Calculated properties

Task: estimate the r²SCAN+U+rVV10 result for orthorhombic MnSbF8 (Pbam, orthorhombic).
Answer: mean atomic volume 12.8 A^3/atom

Q: What does r2SCAN meta-GGA give for tetragonal K4SiSe4 (P-421c, tetragonal)?
A: The mean atomic volume is 32.8 A^3/atom.

Q: What does r2SCAN meta-GGA give for tetragonal Rb3Mn2Br7 (I4/mmm, tetragonal)?
A: The mean atomic volume is 32.9 A^3/atom.

Q: What does vdW-DF3-opt2 give for rhombohedral Sr2CdBr6 (R-3m, rhombohedral)?
A: The mean atomic volume is 33.3 A^3/atom.